HSE06 ΔSCF on r2SCAN geometries predicts that substitutional In on the Zr site in monoclinic ZrO2 (charge -1, atom: Zr with 7 O at 2.00 to 2.29 Å, 3.9 Å from the defect) (remark: such values missed their lab check, which had only other elements) has a core-level Zr 3d binding-energy shift (relative to the perfect crystal) of -0.29 eV.
LAK on r2SCAN geometries gives an O atom (bonded to 3 In and 1 Zn at 2.04 to 2.27 Å) in amorphous In-Ga-Zn-O (In:Ga:Zn = 3:1:2) (defect-free, quenched sample 3) (remark: such values missed their lab check; a learned potential made the glass) a quadrupole coupling C_Q of ¹⁷O of 2.08 MHz.